Computed values

crystal; symmetry; functional; remark; result
orthorhombic NiSmO₃; -; r2SCAN+U; 4f moments left out; total magnetic moment per atom 0.2 μB/atom
Zr₂₆N₂₇; Fm3̄m; r2SCAN meta-GGA; -; formation energy per atom -1.9 eV/atom